First-principles data

Q: What does r2SCAN+rVV10 with HSE06 band edges give for Ga_Mo in 2H-molybdenum ditelluride (space group P63/mmc) (with the pure elements as reservoirs) (remark: not checked against measurements)?
A: The formation energy with Fermi level in mid gap is 2.78 eV and the most stable charge with Fermi level in mid gap is 0.00 e.

Q: What does HSE06 give for F_P in ordered Ga0.25Al0.75P (space group P-43m) (an ordered alloy, with the pure elements as reservoirs) (remark: not checked against measurements)?
A: The formation energy with Fermi level in mid gap is -0.96 eV, the most stable charge with Fermi level in mid gap is 0.00 e, the formation energy with Fermi level at valence band top (charge +2) is -3.12 eV and the formation energy with Fermi level at valence band top (charge 0) is -0.96 eV.